4H-SiC (P63mc) doped with 7.6×10²⁰ cm⁻³ Se (1.56% of the C sublattice), ordered neutral dopants, h site next to 4 Si, undoped-host r2SCAN lattice, site symmetry Cs, no SOC; r²SCAN (remark: not checked against measurements; another form is close in energy, and other methods may prefer it; one dopant per cell can't show mixed charge states); number of delocalized host-band carriers per dopant atom 0.00
MgZnO2 (Pmc21) with 12.5% of the Mg sites occupied by Sn (2.6×10²¹ cm⁻³), ordered alloy, neutral dopants in a periodic supercell, undoped r2SCAN lattice parameters, without SOC; HSE06 on r2SCAN geometries (remark: not checked against measurements; the host is distorted throughout the cell; one dopant per cell can't show mixed charge states); number of delocalized host-band carriers per dopant atom 0.00
3C-SiC (F-43m) with Cd on 1.56% of the Si sites (7.6×10²⁰ cm⁻³), periodic array of neutral dopants, at the undoped r2SCAN lattice, no spin-orbit coupling; r²SCAN (remark: not checked against measurements; one dopant per cell can't show mixed charge states); number of delocalized host-band carriers per dopant atom 0.00
2H-WSe2 (space group P63/mmc) with S replacing 1% of the Se atoms (3.2×10²⁰ cm⁻³), non-SOC calculation, bulk layered phase, ordered array of charge-neutral dopants, undoped lattice constants from r2SCAN+rVV10; LAK on r2SCAN+rVV10 geometries (remark: not checked against measurements); number of delocalized host-band carriers per dopant atom 0.00